First-principles data

crystal	space group	case	theory	result
BaZn2Si	Cmcm	-	r²SCAN	bulk modulus B_0 50 GPa
Mg₃N₄SnSr	#8	-	RPA@r2SCAN	ΔH_f -0.7 eV per atom
Hf2RhZn3	P4mm	-	PET-MAD-S 1.6 (machine-learned potential)	frequency of the lowest Γ-point optical mode (negative values denote imaginary frequencies) 66.53 1/cm
CdO₈Zn₇	#156	-1% biaxial strain in the (11-20) plane	HSE06	lattice constant a 3.276 angstrom; unit-cell edge length c 21.19 angstrom; crystallographic density D_x 5.827 g/cm³; avg. NN distance r_NN 1.986 angstrom; shortest Zn nearest-neighbour distance 1.964 angstrom; maximum first-shell Zn–neighbour separation r_max 1.995 angstrom
Ni₂O₇Sc₂	#227	-	r²SCAN	average electron effective mass 0.83 mₑ
HfMo₄O₁₆Zr	#6	+0.8% biaxial strain in the (001) plane	PBEsol	E_strained − E_unstrained 0.537 meV/atom; average in-plane stress (σ_xx + σ_yy)/2 (tensile > 0) 0.915 GPa
Cl₄FK₂Mn	#123	-	SevenNet-0 (machine-learned potential)	frequency of the lowest Γ-point optical mode (negative values denote imaginary frequencies) 74.27 1/cm
BeCu₂GeS₄	#82	-1.5% biaxial strain in the (001) plane, other dimensions held	PBEsol	computed smallest direct gap 1.164 eV
Cd₂S₃Sn₄Te₃	#10	-	PBEsol	ΔH_f -0.3 eV per atom
Cl₃InK	#148	-	LDA	average electron effective mass 0.56 mₑ
EuGeIr₂Si	#129	-	PBE+U	ΔH_f -0.7 eV per atom
CoTi	#221	-	PBEsol+DMFT	maximum dynamically screened moment of a d shell in the paramagnetic state 0.415 μB; largest instantaneous d-shell moment m_inst 1.624 μB; ratio of the quasiparticle effective mass to the band mass 1.575
CuV2O6	P-1	+2% uniaxial strain along [001]	HSE06	atomic volume 13 Å^3/atom
CoPt₂Sc₃	#123	-	PBEsol	ΔH_f -0.9 eV per atom
Cu₂Ir₂Pt₃	#160	-	PET-OMat-S (machine-learned potential)	ΔH_f 0.0 eV per atom
O₈TiZr₃	#121	-0.8% biaxial strain in the (001) plane	mBJ	computed band gap E_g 4.4 eV
MgO₄Zn₃	#6	-1.5% uniaxial strain along [001]	PBEsol	lattice constant a 5.215 angstrom; lattice constant b 3.278 angstrom; unit-cell edge length c 5.525 angstrom; crystallographic density D_x 5.000 g/cm³; avg. NN distance r_NN 1.968 angstrom; shortest O nearest-neighbour distance 1.958 angstrom
Fe₅MnPd₂	#47	+1% biaxial strain in the (001) plane	r²SCAN	N(E) within ~0.2 eV of E_F 0.610 states/eV per atom; spin polarisation of the electronic states near the Fermi level -54.39 %; maximum local spin moment 3.855 μB; E_strained − E_unstrained 1.092 meV/atom; average in-plane stress (σ_xx + σ_yy)/2 (tensile > 0) 1.172 GPa
AlCu₇	#139	-	HSE06	ΔH_f -0.1 eV per atom
ILi₆O₅P	#216	+3% biaxial strain in the (001) plane	r²SCAN	average electron effective mass 0.54 mₑ
Co2Ga2Sn	P-3m1	-	PET-OMat-S (machine-learned potential)	bulk modulus B_0 123 GPa
Ge2C3	Imm2	on the lattice of Si2C3	r2SCAN+rVV10	N(E) within ~0.2 eV of E_F 0.161 states/eV per atom
Sn4S4SeTe3	P3m1	-	r2SCAN+D3(BJ)	lattice constant a 3.838 angstrom; unit-cell edge length c 25.26 angstrom; crystallographic density D_x 5.489 g/cm³; avg. NN distance r_NN 2.709 angstrom; shortest Sn nearest-neighbour distance 2.617 angstrom; maximum first-shell Sn–neighbour separation r_max 2.893 angstrom
YGeNO2	Imma	-	r²SCAN	average electron effective mass 0.70 mₑ